Computed values

Formula	Symmetry	System	Functional	Result
ferroelectric LN(11-20) slab	R3c, no. 161	5.1 Å thick	optB86b-vdW	ionization energy 6.76 eV
SnCu2Ag	P-6m2, no. 187	substitutional Cd impurity at the Sn site (Cd_Sn), on 1 of 8 sublattice sites	DFT-PBEsol	density of states within about 0.4 eV of the Fermi energy 0.386 states/eV per atom